The (10-10) surface of MnPtF6 (space group R-3) (7.6 Å film) was studied in mTASK (remark: not the ground state), where its net magnetic moment μ equals 0.5 μ_B/atom.

Within optB88-vdW, the (010) face of orthorhombic Mn₂ZrWO₈ (space group Cmmm) (10.5 Å film) (remark: not the ground state; doubtful: the gap is so narrow that the bands may be crossed or inverted) is found to have a theoretical band gap of 0.0 eV.

Within r²SCAN, a neutral P vacancy (site 4 of 5) in InGaAl3P5 (space group Cm) (30-atom cell) is found to have a mean radial shift ⟨Δr⟩ of the defect's first neighbours (negative if inward) of -0.156 angstrom and a maximum host-atom displacement of 0.424 angstrom.

Within HISS+SOC, the (100) face of monoclinic YAgSnTe₃ (space group P2₁/m) (8.5 Å film) (remark: doubtful: it includes the strain energy of another functional's geometry) is found to have a surface energy per unit area of 0.3 J m-2.